First-principles data

With r2SCAN+rVV10+SOC, we obtain for Rh$_{4}$Sn$_{3}$Pb$_{5}$ (#215) (under uniaxial strain of -1.2% in the [110] direction) a strain energy of 0.116 meV per atom and a uniaxial tensile stress (negative in compression) of -0.299 GPa.
Calculations on MgGa$_{4}$O$_{7}$ (#15) (at 3 gigapascals) with DFT (r2SCAN) yield a computed lowest direct band-gap energy E$_{dir}$ of 3.466 eV.
With DFT (r2SCAN), we obtain for ordered Cs$_{1.5}$Rb$_{0.5}$NaAs (#156) a volumetric mass density of 3.570 g/cc, a mean NN distance of 3.416 Å, a lattice constant a of 5.439 Å, a c lattice constant of 12.34 Å and a mean bond length between the As site and its 3 nearest neighbours of 3.140 Å.
With DFT (r2SCAN), we obtain for ordered CdSe$_{0.5}$Te$_{0.5}$ (#160) (under uniaxial strain of +1% in the [0001] direction) a strain energy of 0.471 meV per atom and a uniaxial tensile stress (negative in compression) of 0.560 GPa.